Computed values

At the PET-OMat-S (machine-learned potential) level, the (1 0 0) monoclinic NiFe surface [C2/m, No. 12] (slab thickness = 16.4 Å) shows a surface energy γ of 2.05 J/m2. At the PBE+D3(BJ) level, the (1 1 0) tetragonal stannic oxide surface [I$\bar{4}$2d, No. 122] (slab thickness = 10.3 Å) (remark: doubtful: it includes the strain energy of another functional's geometry) shows a surface energy γ of 0.43 J/m2. At the rSCAN level, the (11$\bar{2}$0) trigonal Mg$_3$SSe$_2$ surface [P3m1, No. 156] (slab thickness = 6.2 Å) shows an ionisation energy of 6.20 eV. According to LAK, substitutional Sb on the Si site (site 3 of 4) in orthorhombic Sn$_3$Si$_5$Ge$_8$ [Pmm2, No. 25] (1-in-10 replacement) (remark: doubtful: it includes the strain energy of another functional's geometry) has a ΔE$_{sub}$ of 0.67 eV.